Relaxed structures from a DFT study of Mn on Zn's site in ZnSe (F-43m)

They can include metastable forms and reference structures, such as a clean host or a free molecule. Learned potentials proposed many of the starting structures, and made any amorphous part.

A periodic cell (MnSe128Zn127, net moment 5 μB), relaxed in HSE06:
256
Lattice="-11.4021 11.4021 11.4021 11.4021 -11.4021 11.4021 11.4021 11.4021 -11.4021" pbc="T T T"
Se 9.977 9.978 -9.976
Zn 11.402 8.551 -8.551
Zn 8.551 11.402 -8.551
Se 9.976 7.126 -7.127
Se 7.125 9.977 -7.127
Zn 5.701 5.702 -5.7
Zn 8.551 8.551 -5.702
Se 4.277 4.278 -4.273
Se 9.976 4.275 -4.276
Se 7.126 7.127 -4.275
Se 12.831 7.114 -4.288
Se 4.275 9.977 -4.276
Se 9.975 9.977 -4.275
Se 7.114 12.831 -4.288
Zn 17.103 2.849 -2.851
Zn 11.402 2.851 -2.851
Zn 8.551 5.7 -2.85
Zn 14.254 5.697 -2.852
Zn 11.403 8.534 -2.868
Zn 5.699 8.551 -2.851
Zn 2.85 11.402 -2.851
Zn 8.533 11.404 -2.867
Zn 5.696 14.255 -2.853
Zn 2.848 17.104 -2.85
Zn 5.701 2.85 -2.85
Zn 2.849 5.702 -2.849
Se 4.275 1.424 -1.426
Se 9.977 1.426 -1.424
Se 15.677 1.425 -1.425
Se 1.424 4.275 -1.426
Se 7.125 4.275 -1.425
Se 12.827 4.276 -1.425
Se 4.275 7.126 -1.425
Se 9.976 7.127 -1.426
Se 1.425 9.978 -1.424
Se 7.125 9.976 -1.426
Se 4.275 12.827 -1.426
Se 1.425 15.677 -1.425
Zn -0.001 0 0
Zn 5.7 0 0
Zn 11.401 0 0
Zn 17.102 0 0
Zn 2.847 2.848 -0.001
Zn 8.551 2.851 0
Zn 14.252 2.851 0
Zn -0.001 5.701 0
Zn 5.693 5.694 -0.001
Zn 11.401 5.701 0
Zn 8.534 8.534 0.002
Zn 2.85 8.552 0
Zn -0.001 11.402 0
Zn 5.701 11.402 0
Zn 2.85 14.252 0
Zn -0.001 17.103 0
Se 4.275 -1.425 1.425
Se 9.977 -1.426 1.424
Se 15.677 -1.426 1.425
Se 1.423 1.424 1.426
Se 7.126 1.425 1.425
Se 12.826 1.426 1.424
Se 18.528 1.425 1.425
Se -1.426 4.275 1.425
Se 4.271 4.271 1.426
Se 9.976 4.276 1.425
Se 15.677 4.275 1.425
Se 1.425 7.126 1.425
Se 7.113 7.114 1.429
Se 12.827 7.126 1.426
Se 4.276 9.977 1.425
Se 1.425 12.826 1.424
Se 7.126 12.828 1.426
Se -1.426 15.677 1.425
Se 4.274 15.678 1.425
Se 1.424 18.528 1.425
Se 9.935 9.936 1.466
Zn 5.701 -2.851 2.85
Zn 17.103 -2.85 2.85
Zn 8.553 0 2.848
Zn 14.249 -0.001 2.848
Zn 17.102 2.85 2.849
Zn -2.851 5.702 2.849
Zn 2.849 5.7 2.85
Zn 0 8.554 2.848
Zn -0.001 14.25 2.848
Zn 2.849 17.102 2.849
Zn 11.401 -2.851 2.85
Zn 2.849 0 2.851
Zn 5.699 2.849 2.85
Zn -0.001 2.85 2.851
Zn 11.401 2.851 2.85
Zn 8.549 5.697 2.852
Zn 14.252 5.7 2.85
Zn 5.696 8.549 2.852
Zn 11.4 8.535 2.867
Zn -2.852 11.402 2.85
Zn 2.85 11.402 2.85
Zn 8.534 11.4 2.867
Zn 5.7 14.252 2.85
Zn -2.85 17.104 2.85
Se 9.976 -4.276 4.276
Se 15.679 -4.273 4.278
Se 1.424 -1.426 4.276
Se 7.13 -1.426 4.271
Se 12.826 -1.426 4.275
Se -1.426 1.425 4.276
Se 4.275 1.425 4.275
Se 9.977 1.425 4.275
Se 15.673 1.426 4.271
Se 1.424 4.276 4.275
Se 7.124 4.273 4.277
Se 12.826 4.275 4.276
Se -1.427 7.13 4.271
Se 4.272 7.124 4.277
Se 9.972 7.114 4.288
Se -4.276 9.977 4.276
Se 1.425 9.977 4.275
Se 7.113 9.973 4.288
Se -1.426 12.827 4.275
Se 4.275 12.827 4.276
Se -4.274 15.68 4.278
Se 1.425 15.673 4.272
Zn 5.701 -5.702 5.7
Zn 11.4 -5.694 5.708
Zn 2.852 -2.853 5.697
Zn 8.552 -2.85 5.7
Zn 14.251 -2.85 5.702
Zn -0.001 0 5.702
Zn 5.707 0 5.694
Zn 11.401 0 5.701
Zn 17.095 -0.001 5.694
Zn 8.551 2.849 5.702
Zn -2.853 2.853 5.697
Zn 2.85 2.851 5.7
Zn 14.25 2.85 5.7
Zn 0 5.708 5.694
Zn 5.699 5.7 5.702
Zn 11.402 5.694 5.708
Zn 8.549 8.549 5.704
Zn -2.851 8.552 5.7
Zn 2.849 8.552 5.702
Zn -5.695 11.401 5.708
Zn -0.001 11.402 5.701
Zn 5.693 11.403 5.708
Zn -2.85 14.252 5.702
Zn 2.849 14.251 5.7
Zn -0.002 17.096 5.694
Se 9.976 -7.126 7.127
Se 7.128 -4.278 7.125
Se 12.827 -4.272 7.131
Se 4.287 -1.429 7.114
Se 9.976 -1.425 7.126
Se 1.426 1.426 7.126
Se 7.126 1.425 7.126
Se 12.827 1.424 7.126
Se -1.43 4.288 7.114
Se 4.274 4.275 7.127
Se 9.976 4.271 7.131
Se 15.674 4.278 7.124
Se -4.279 7.129 7.124
Se 1.424 7.127 7.126
Se 7.124 7.124 7.129
Se 12.826 7.126 7.127
Se -7.127 9.977 7.127
Se -1.426 9.976 7.126
Se 4.271 9.976 7.13
Se 9.976 9.976 7.125
Se -4.272 12.827 7.131
Se 1.424 12.827 7.126
Se 7.125 12.827 7.127
Se 4.277 15.675 7.124
Zn 5.704 -2.853 8.549
Zn 2.866 -0.003 8.535
Zn -0.003 2.866 8.534
Zn -2.854 5.705 8.549
Zn 11.401 -8.552 8.551
Zn 8.552 -5.702 8.552
Zn 11.4 -2.848 8.554
Zn 8.55 0 8.552
Zn 11.402 2.848 8.554
Zn 5.701 2.851 8.551
Zn 2.85 5.701 8.552
Zn 8.551 5.7 8.552
Zn -5.703 8.552 8.552
Zn -0.001 8.551 8.552
Zn 5.7 8.552 8.552
Zn 11.401 8.552 8.551
Zn -8.553 11.402 8.551
Zn -2.849 11.401 8.554
Zn 2.847 11.402 8.554
Zn 8.551 11.402 8.551
Se 1.464 -1.466 9.937
Se -1.467 1.466 9.936
Se 7.13 -7.131 9.976
Se 4.287 -4.288 9.973
Se 9.976 -4.276 9.977
Se 7.125 -1.426 9.977
Se 4.275 1.426 9.976
Se 9.975 1.424 9.978
Se -4.289 4.288 9.973
Se 1.425 4.275 9.976
Se 7.126 4.276 9.977
Se -7.132 7.13 9.976
Se -1.426 7.125 9.977
Se 4.275 7.127 9.977
Se 9.976 7.126 9.976
Se -4.276 9.976 9.977
Se 1.423 9.976 9.978
Se 7.126 9.977 9.977
Zn 8.553 -8.554 11.403
Zn 5.707 -5.708 11.403
Zn 2.866 -2.868 11.4
Zn 8.55 -2.851 11.402
Mn -0.001 0.001 11.402
Zn 5.699 0 11.402
Zn -2.869 2.867 11.4
Zn 2.867 2.867 11.404
Zn 8.55 2.85 11.402
Zn -5.709 5.708 11.403
Zn -0.001 5.7 11.402
Zn 5.707 5.708 11.401
Zn -8.555 8.554 11.403
Zn -2.851 8.551 11.402
Zn 2.85 8.551 11.402
Zn 8.553 8.554 11.401
Se 7.126 -4.276 12.827
Se 4.275 -1.426 12.828
Se 9.975 -1.424 12.826
Se 7.125 1.425 12.827
Se -1.427 4.276 12.828
Se 4.287 4.287 12.831
Se -4.277 7.127 12.827
Se 1.424 7.126 12.828
Se 7.13 7.13 12.828
Se 1.465 1.466 12.868
Zn 5.701 -2.851 14.253
Zn 2.866 0.001 14.27
Zn 0.001 2.867 14.269
Zn 5.704 2.852 14.255
Zn -2.851 5.702 14.253
Zn 2.852 5.705 14.254
Se 7.123 -7.125 15.675
Se 4.274 -4.275 15.677
Se 1.425 -1.426 15.678
Se -1.427 1.426 15.678
Se 4.287 1.429 15.69
Se -4.276 4.275 15.677
Se 1.428 4.288 15.69
Se -7.126 7.124 15.675
Zn 5.699 -5.7 17.102
Zn 2.85 -2.851 17.104
Zn -0.001 0 17.103
Zn -2.851 2.85 17.104
Zn 2.852 2.852 17.107
Se 1.425 1.425 18.528
Se 1.423 -1.424 21.378
Se -1.425 1.424 21.378

A periodic cell (MnSe128Zn127, net moment 5 μB), relaxed in DD-r2SCAN (15.6% exact exchange):
256
Lattice="-11.3277 11.3277 11.3277 11.3277 -11.3277 11.3277 11.3277 11.3277 -11.3277" pbc="T T T"
Se 9.912 9.913 -9.911
Zn 11.327 8.496 -8.495
Zn 8.495 11.328 -8.495
Se 9.911 7.08 -7.08
Se 7.079 9.912 -7.08
Zn 5.664 5.665 -5.663
Zn 8.495 8.496 -5.664
Se 12.747 7.067 -4.261
Se 7.066 12.748 -4.261
Se 4.249 4.25 -4.245
Se 9.911 4.247 -4.248
Se 7.08 7.081 -4.247
Se 4.247 9.912 -4.248
Se 9.911 9.911 -4.248
Zn 8.477 11.33 -2.85
Zn 5.664 2.831 -2.831
Zn 11.327 2.833 -2.832
Zn 16.992 2.831 -2.831
Zn 2.831 5.665 -2.831
Zn 8.495 5.663 -2.832
Zn 14.161 5.66 -2.834
Zn 5.663 8.496 -2.832
Zn 11.329 8.478 -2.85
Zn 2.832 11.328 -2.832
Zn 5.659 14.162 -2.834
Zn 2.83 16.992 -2.831
Se 4.247 1.415 -1.416
Se 9.912 1.417 -1.415
Se 15.575 1.416 -1.415
Se 1.415 4.248 -1.416
Se 7.079 4.247 -1.416
Se 12.743 4.249 -1.416
Se 4.247 7.08 -1.416
Se 9.91 7.08 -1.416
Se 1.416 9.913 -1.415
Se 7.079 9.911 -1.416
Se 4.248 12.744 -1.416
Se 1.416 15.575 -1.415
Zn -0.001 0 0
Zn 5.663 0 0
Zn 11.327 0 0
Zn 16.991 0 0
Zn 2.828 2.829 -0.001
Zn 8.495 2.832 0
Zn 14.159 2.832 0
Zn -0.001 5.664 0
Zn 5.656 5.656 -0.001
Zn 11.327 5.665 0
Zn 2.832 8.496 0
Zn 8.477 8.477 0.002
Zn -0.001 11.328 0
Zn 5.664 11.328 0
Zn 2.832 14.16 0
Zn -0.001 16.992 0
Se 4.247 -1.415 1.416
Se 9.912 -1.417 1.415
Se 15.575 -1.416 1.416
Se 1.414 1.415 1.417
Se 7.08 1.416 1.416
Se 12.742 1.417 1.415
Se 18.407 1.415 1.416
Se -1.416 4.248 1.416
Se 4.243 4.243 1.417
Se 9.911 4.249 1.416
Se 15.575 4.247 1.416
Se 1.416 7.08 1.416
Se 7.066 7.067 1.42
Se 12.744 7.08 1.417
Se 4.248 9.912 1.416
Se 1.416 12.742 1.415
Se 7.079 12.744 1.417
Se -1.417 15.575 1.416
Se 4.247 15.576 1.416
Se 1.415 18.408 1.416
Se 9.867 9.868 1.46
Zn 5.664 -2.831 2.831
Zn 11.327 -2.832 2.832
Zn 16.992 -2.831 2.832
Zn 2.831 0 2.833
Zn 8.498 0.001 2.829
Zn 14.156 -0.001 2.829
Zn -0.001 2.832 2.833
Zn 5.663 2.831 2.832
Zn 11.327 2.832 2.832
Zn 16.99 2.831 2.831
Zn -2.832 5.665 2.831
Zn 2.83 5.663 2.832
Zn 8.493 5.66 2.834
Zn 14.159 5.663 2.832
Zn 0 8.499 2.829
Zn 5.659 8.494 2.834
Zn -2.833 11.328 2.832
Zn 2.832 11.328 2.832
Zn -0.001 14.157 2.829
Zn 5.663 14.16 2.832
Zn -2.831 16.992 2.832
Zn 2.831 16.991 2.831
Zn 11.325 8.477 2.85
Zn 8.477 11.326 2.85
Se 9.911 -4.247 4.248
Se 1.416 -1.416 4.249
Se 7.084 -1.416 4.243
Se 12.743 -1.416 4.248
Se -1.417 1.416 4.249
Se 4.247 1.416 4.248
Se 9.912 1.416 4.248
Se 15.57 1.416 4.243
Se 1.415 4.248 4.248
Se 12.743 4.247 4.248
Se -1.417 7.085 4.243
Se -4.248 9.912 4.248
Se 1.416 9.912 4.248
Se -1.417 12.743 4.248
Se 4.247 12.743 4.248
Se 1.416 15.571 4.243
Se 15.577 -4.245 4.25
Se 7.077 4.245 4.25
Se 4.244 7.078 4.25
Se 9.907 7.067 4.261
Se 7.066 9.908 4.261
Se -4.245 15.578 4.25
Zn 5.664 -5.665 5.663
Zn 11.326 -5.656 5.672
Zn 2.834 -2.834 5.66
Zn 8.496 -2.831 5.663
Zn 14.159 -2.831 5.665
Zn -0.001 0 5.665
Zn 5.671 0.001 5.656
Zn 11.327 0 5.664
Zn 16.983 -0.001 5.656
Zn -2.835 2.834 5.66
Zn 2.831 2.832 5.663
Zn 8.496 2.831 5.665
Zn 14.158 2.831 5.663
Zn 0 5.672 5.656
Zn 5.662 5.663 5.665
Zn 11.328 5.656 5.672
Zn -2.832 8.497 5.663
Zn 2.83 8.496 5.665
Zn 8.493 8.494 5.668
Zn -5.657 11.327 5.672
Zn -0.001 11.328 5.664
Zn 5.656 11.329 5.672
Zn -2.831 14.159 5.665
Zn 2.831 14.159 5.663
Zn -0.002 16.984 5.656
Se 9.911 -7.08 7.081
Se 7.082 -4.25 7.078
Se 12.744 -4.243 7.085
Se 4.261 -1.42 7.067
Se 9.911 -1.415 7.08
Se 1.416 1.417 7.08
Se 7.08 1.416 7.08
Se 12.743 1.415 7.08
Se 4.247 4.247 7.081
Se 9.911 4.243 7.085
Se 15.572 4.25 7.078
Se -1.421 4.261 7.067
Se -4.251 7.083 7.078
Se 1.415 7.08 7.08
Se 7.077 7.078 7.083
Se 12.743 7.08 7.081
Se -7.08 9.912 7.081
Se -1.416 9.912 7.08
Se 4.243 9.911 7.085
Se 9.911 9.912 7.079
Se -4.244 12.744 7.085
Se 1.415 12.744 7.08
Se 7.079 12.743 7.081
Se 4.249 15.573 7.078
Zn 11.327 -8.496 8.495
Zn 8.496 -5.665 8.497
Zn 5.667 -2.834 8.494
Zn 11.326 -2.829 8.499
Zn 2.85 -0.002 8.478
Zn 8.495 0 8.496
Zn 5.664 2.832 8.496
Zn 11.328 2.829 8.499
Zn -0.003 2.85 8.478
Zn -2.835 5.668 8.494
Zn 2.831 5.665 8.496
Zn 8.496 5.663 8.497
Zn -5.665 8.497 8.496
Zn -0.001 8.495 8.496
Zn 5.663 8.496 8.497
Zn 11.327 8.496 8.496
Zn -8.497 11.328 8.495
Zn -2.83 11.327 8.499
Zn 2.828 11.328 8.499
Zn 8.495 11.328 8.496
Se 9.912 -9.913 9.911
Se 7.084 -7.085 9.911
Se 4.261 -4.261 9.908
Se 9.911 -4.248 9.913
Se 1.459 -1.46 9.868
Se 7.079 -1.416 9.912
Se 4.247 1.417 9.911
Se 9.91 1.415 9.913
Se -1.461 1.46 9.868
Se 1.416 4.248 9.911
Se 7.08 4.248 9.912
Se -4.262 4.261 9.908
Se -7.085 7.085 9.911
Se -1.417 7.079 9.912
Se 4.247 7.08 9.912
Se 9.912 7.08 9.912
Se -4.248 9.912 9.913
Se 1.414 9.911 9.913
Se 7.08 9.912 9.912
Zn 8.498 -8.499 11.329
Zn 5.671 -5.672 11.329
Zn 2.85 -2.85 11.326
Zn 8.495 -2.832 11.328
Mn -0.001 0 11.328
Zn 5.663 0 11.328
Zn 8.495 2.832 11.328
Zn -2.851 2.85 11.326
Zn 2.85 2.85 11.33
Zn -5.672 5.672 11.329
Zn -0.001 5.663 11.328
Zn 5.671 5.672 11.327
Zn -8.499 8.499 11.329
Zn -2.832 8.495 11.328
Zn 2.831 8.495 11.328
Zn 8.498 8.499 11.327
Se 7.08 -4.248 12.744
Se 4.247 -1.417 12.745
Se 9.91 -1.415 12.743
Se 7.079 1.416 12.744
Se -1.417 4.248 12.745
Se 4.261 4.261 12.748
Se -4.249 7.08 12.744
Se 1.416 7.079 12.744
Se 7.084 7.085 12.744
Se 1.459 1.46 12.788
Zn 5.664 -2.832 14.16
Zn 2.85 0.002 14.178
Zn 5.667 2.834 14.162
Zn 0.001 2.85 14.178
Zn -2.833 5.665 14.16
Zn 2.834 5.668 14.162
Se 7.077 -7.078 15.573
Se 4.247 -4.247 15.575
Se 1.416 -1.417 15.576
Se -1.417 1.417 15.576
Se 4.261 1.42 15.589
Se -4.248 4.247 15.575
Se 1.42 4.261 15.589
Se -7.078 7.078 15.573
Zn 5.662 -5.663 16.991
Zn 2.831 -2.832 16.993
Zn -0.001 0 16.991
Zn -2.833 2.832 16.993
Zn 2.834 2.834 16.996
Se 1.416 1.416 18.407
Se 1.414 -1.415 21.239

A periodic cell (MnSe128Zn127, net moment 5 μB), relaxed in r2SCAN:
256
Lattice="-11.333 11.333 11.333 11.333 -11.333 11.333 11.333 11.333 -11.333" pbc="T T T"
Se 9.917 9.917 -9.915
Zn 11.333 8.5 -8.499
Zn 8.499 11.333 -8.499
Se 9.916 7.083 -7.083
Se 7.083 9.917 -7.083
Zn 5.667 5.668 -5.665
Zn 8.499 8.5 -5.667
Se 12.753 7.072 -4.261
Se 7.071 12.753 -4.261
Se 9.916 4.25 -4.25
Se 4.251 4.252 -4.247
Se 7.083 7.084 -4.249
Se 4.249 9.917 -4.25
Se 9.915 9.916 -4.249
Zn 5.667 2.833 -2.832
Zn 11.333 2.834 -2.833
Zn 17 2.832 -2.833
Zn 2.832 5.667 -2.832
Zn 8.499 5.666 -2.833
Zn 14.168 5.663 -2.835
Zn 5.666 8.5 -2.833
Zn 11.335 8.484 -2.849
Zn 2.833 11.333 -2.833
Zn 8.484 11.335 -2.849
Zn 5.662 14.168 -2.835
Zn 2.832 17 -2.833
Se 4.249 1.416 -1.417
Se 9.917 1.417 -1.415
Se 15.582 1.417 -1.416
Se 1.416 4.25 -1.417
Se 7.083 4.25 -1.416
Se 12.749 4.251 -1.417
Se 4.249 7.083 -1.416
Se 9.915 7.083 -1.417
Se 1.417 9.917 -1.415
Se 7.083 9.916 -1.417
Se 4.25 12.75 -1.417
Se 1.416 15.583 -1.416
Zn -0.001 0 0
Zn 5.666 0 0
Zn 11.332 0 0
Zn 16.999 0 0
Zn 2.83 2.831 0
Zn 8.499 2.834 0
Zn 14.166 2.834 0
Zn -0.001 5.667 0
Zn 5.659 5.66 -0.001
Zn 11.333 5.667 0
Zn 2.833 8.5 0
Zn 8.484 8.484 0.002
Zn -0.001 11.333 0
Zn 5.667 11.333 0
Zn 2.833 14.166 0
Zn -0.001 16.999 0
Se 4.249 -1.416 1.417
Se 9.917 -1.417 1.416
Se 15.582 -1.417 1.416
Se 1.415 1.416 1.418
Se 7.083 1.417 1.416
Se 12.748 1.417 1.416
Se 18.416 1.416 1.417
Se -1.417 4.25 1.417
Se 4.245 4.246 1.417
Se 15.582 4.25 1.417
Se 9.916 4.251 1.417
Se 1.416 7.083 1.416
Se 7.071 7.072 1.421
Se 12.749 7.083 1.417
Se -1.418 9.917 1.416
Se 4.25 9.916 1.417
Se 1.417 12.749 1.416
Se 7.083 12.75 1.417
Se -1.417 15.583 1.416
Se 4.249 15.583 1.417
Se 1.416 18.416 1.417
Se 9.88 9.88 1.453
Zn 5.667 -2.833 2.832
Zn 11.333 -2.834 2.833
Zn 17 -2.832 2.833
Zn 2.833 0 2.834
Zn 8.502 0.001 2.831
Zn 14.163 -0.001 2.831
Zn -0.001 2.833 2.834
Zn 5.665 2.832 2.833
Zn 11.332 2.834 2.833
Zn 16.998 2.833 2.832
Zn -2.833 5.667 2.832
Zn 2.832 5.666 2.833
Zn 8.497 5.663 2.835
Zn 14.166 5.666 2.833
Zn 0 8.502 2.831
Zn 5.662 8.498 2.835
Zn 11.33 8.484 2.849
Zn -2.834 11.333 2.833
Zn 2.833 11.333 2.833
Zn 8.484 11.331 2.849
Zn -0.001 14.164 2.831
Zn 5.666 14.166 2.833
Zn -2.833 17 2.833
Zn 2.832 16.999 2.832
Se 7.087 -1.417 4.246
Se 12.749 -1.417 4.25
Se 4.249 1.416 4.25
Se 9.916 1.417 4.25
Se 15.578 1.417 4.246
Se 1.416 4.25 4.25
Se -1.418 7.087 4.246
Se 1.416 9.917 4.25
Se -1.417 12.749 4.25
Se 1.417 15.579 4.246
Se 9.916 -4.25 4.25
Se 15.584 -4.247 4.252
Se 1.416 -1.417 4.251
Se -1.417 1.417 4.251
Se 7.081 4.247 4.252
Se 12.749 4.25 4.25
Se 4.247 7.081 4.252
Se 9.912 7.072 4.262
Se -4.25 9.917 4.25
Se 7.071 9.913 4.262
Se 4.249 12.749 4.25
Se -4.248 15.585 4.252
Zn 5.667 -5.668 5.666
Zn 11.332 -5.66 5.673
Zn 2.835 -2.835 5.663
Zn 8.5 -2.833 5.666
Zn 14.165 -2.832 5.667
Zn -0.001 0 5.667
Zn 5.673 0.001 5.66
Zn 11.332 0 5.667
Zn 16.992 -0.001 5.66
Zn -2.836 2.835 5.663
Zn 2.833 2.833 5.666
Zn 8.5 2.832 5.667
Zn 14.165 2.833 5.666
Zn 0 5.673 5.66
Zn 5.665 5.666 5.668
Zn 11.333 5.66 5.673
Zn -2.833 8.501 5.666
Zn 2.832 8.5 5.667
Zn 8.497 8.498 5.67
Zn -5.66 11.332 5.673
Zn -0.001 11.333 5.667
Zn 5.659 11.334 5.673
Zn -2.833 14.166 5.667
Zn 2.832 14.165 5.666
Zn -0.001 16.993 5.66
Se 9.916 -7.083 7.084
Se 7.085 -4.252 7.082
Se 12.749 -4.246 7.087
Se 4.261 -1.42 7.072
Se 9.916 -1.416 7.084
Se 1.416 1.417 7.084
Se 7.083 1.416 7.083
Se 12.749 1.416 7.084
Se 4.249 4.249 7.084
Se 9.915 4.246 7.087
Se -1.421 4.261 7.072
Se 15.58 4.252 7.081
Se -4.252 7.086 7.082
Se 1.416 7.083 7.083
Se 7.081 7.081 7.086
Se 12.749 7.083 7.084
Se -7.084 9.917 7.084
Se -1.417 9.916 7.084
Se 4.245 9.916 7.087
Se 9.916 9.916 7.083
Se 1.416 12.75 7.084
Se 7.083 12.749 7.084
Se -4.246 12.75 7.088
Se 4.251 15.58 7.082
Zn 11.333 -8.5 8.5
Zn 8.5 -5.667 8.5
Zn 5.669 -2.835 8.498
Zn 11.332 -2.831 8.503
Zn 2.848 -0.002 8.484
Zn 8.499 0 8.5
Zn -0.003 2.849 8.484
Zn 5.666 2.833 8.5
Zn 11.333 2.831 8.502
Zn -2.836 5.67 8.498
Zn 2.833 5.667 8.5
Zn 8.5 5.666 8.501
Zn -5.668 8.501 8.5
Zn -0.001 8.499 8.5
Zn 5.665 8.5 8.501
Zn 11.332 8.5 8.5
Zn -8.5 11.333 8.5
Zn -2.831 11.332 8.503
Zn 2.83 11.334 8.503
Zn 8.499 11.333 8.5
Se 9.917 -9.917 9.916
Se 7.087 -7.087 9.916
Se 4.261 -4.261 9.913
Se 9.916 -4.25 9.917
Se 1.452 -1.453 9.88
Se 7.082 -1.417 9.917
Se 4.249 1.417 9.916
Se 9.915 1.416 9.918
Se -1.453 1.453 9.88
Se 1.416 4.25 9.916
Se 7.083 4.25 9.917
Se -4.262 4.261 9.913
Se -7.088 7.087 9.916
Se -1.417 7.082 9.916
Se 4.249 7.083 9.917
Se 9.916 7.083 9.916
Se -9.918 9.917 9.916
Se -4.25 9.916 9.917
Se 1.415 9.916 9.918
Se 7.083 9.917 9.916
Zn 8.502 -8.502 11.334
Zn 5.673 -5.673 11.334
Zn 2.848 -2.849 11.331
Zn 8.499 -2.833 11.333
Mn -0.001 0 11.333
Zn 5.665 0 11.333
Zn -2.849 2.849 11.331
Zn 2.848 2.849 11.335
Zn 8.499 2.833 11.333
Zn -5.674 5.673 11.334
Zn -0.001 5.666 11.333
Zn 5.673 5.673 11.332
Zn -8.503 8.502 11.334
Zn -2.834 8.499 11.333
Zn 2.833 8.499 11.333
Zn 8.502 8.502 11.333
Se 7.083 -4.25 12.75
Se -4.25 7.083 12.75
Se 1.416 7.082 12.75
Se 4.249 -1.417 12.75
Se 7.082 1.417 12.75
Se 1.452 1.453 12.786
Se -1.418 4.25 12.75
Se 4.261 4.261 12.754
Se 7.087 7.087 12.75
Zn 5.666 -2.833 14.166
Zn 2.848 0.002 14.182
Zn 0.002 2.849 14.182
Zn 5.669 2.835 14.168
Zn -2.834 5.667 14.166
Zn 2.835 5.67 14.168
Se 7.081 -7.081 15.58
Se 4.249 -4.249 15.582
Se 1.416 -1.417 15.583
Se -1.418 1.417 15.583
Se 4.261 1.42 15.595
Se -4.25 4.249 15.582
Se 1.42 4.261 15.595
Se -7.082 7.081 15.58
Zn 5.665 -5.665 16.999
Zn 2.832 -2.833 17
Zn -0.001 0 16.999
Zn -2.834 2.833 17
Zn 2.835 2.835 17.003
Se 1.416 1.417 18.416
